Simulation summary

| Formula | Symmetry | System | Theory | Formation energy from the elements [eV per atom] | experiment |
|---|---|---|---|---|---|
| GdRhZn₂ | #139 | - | DFT (r2SCAN) | -0.43 | - |
| N₂SmTh | #166 | - | DFT (r2SCAN) | -1.76 | - |
| BO₃Sb | #80 | - | DFT-PBE | -1.77 | - |
| CrMnS₂ | #51 | - | DFT (r2SCAN) | -0.95 | - |
| InLi₂Pb | #123 | - | DFT (r2SCAN) | -0.32 | - |
| Li3BO3 | R3m | - | DFT (r2SCAN) | -2.39 | - |
| YbNiSn | Pnma | - | DFT (r2SCAN) | -0.59 | - |
| CuPSe₃Tl | #14 | - | DFT (r2SCAN) | -0.32 | - |
| Mn2SbN3 | Cmc21 | - | DFT (r2SCAN) | -0.10 | - |
| AlScSi | #129 | - | DFT (r2SCAN) | -0.52 | - |
| CdNa₂O₂ | #60 | - | hybrid DFT (HSE06) | -1.17 | - |
| SnBr2 | Pnma | - | vdW-DF-cx | -0.77 | formation enthalpy = -266.1 kJ/mol, or -0.9193 eV/atom (298 K) |
| As₃BBe₇ | #38 | - | DFT (r2SCAN) | -0.07 | - |
| ordered CuSe₀.₅S₁.₅ | #148 | - | DFT-PBE | -0.08 | - |
| Co₄FeMnSi₂ | #123 | - | DFT-PBE | -0.40 | - |
| Cs₂PtSn | #63 | treated as non-magnetic | DFT (r2SCAN) | -0.25 | - |